Simulation summary

SrFe2O4 (strontium iron oxide) [Cmc21], (110) slab; r2SCAN (remark: may be polar); E_surf: 1.1 J/m²
B2C4W5(10-11) surface [P63/mmc]; r2SCAN; E_surf: 3.8 J/m²
Sr3LaCu2Al2O10 [P21], (10-1) surface; r2SCAN (remark: perhaps lowered by a distortion); E_surf: 1.1 J/m²
Zn2ScAlO5 (zinc scandium aluminum oxide) [P63/mmc], (10-10) slab; r2SCAN; E_surf: 1.2 J/m²
Ag2AuGe2P6Si3(211) surface [I-42m]; r2SCAN (remark: may be polar); E_surf: 1.0 J/m²
VPt3 [P63/mmc], (10-10) surface; r2SCAN; E_surf: 2.0 J/m²
ZnGa2SnP4 (zinc gallium tin phosphide) [I-42m], (112) slab; r2SCAN (remark: may be polar); E_surf: 1.0 J/m²
Rh5Ga5Sb (rhodium gallium antimonide) [P3m1], (0001) slab; r²SCAN+rVV10; E_surf: 0.9 J/m²
Ca2MgN2 [P21/c], (12-1) surface; r2SCAN; E_surf: 0.8 J/m²
Sr3LaAgMn2O9 [P321], (10-10) surface; r2SCAN; E_surf: 1.5 J/m²
Y-Au-Cd compound Y2Au6Cd [I4/mmm], (110) slab; r2SCAN; E_surf: 0.8 J/m²
AlCrN4O2P2(010) surface [Cm]; r2SCAN; E_surf: 2.4 J/m²
LuO4Y(010) surface [Cm]; r2SCAN; E_surf: 1.5 J/m²
Mn3Bi2Sb (manganese bismuth antimonide) [P63/mmc], (10-10) slab; r2SCAN; E_surf: 0.7 J/m²
ordered In0.5Ga0.5S(0001) surface [R3m]; r²SCAN+rVV10; E_surf: 0.1 J/m²
chromium nitride (CrN) [P-6m2], (10-11) slab; r2SCAN; E_surf: 1.7 J/m²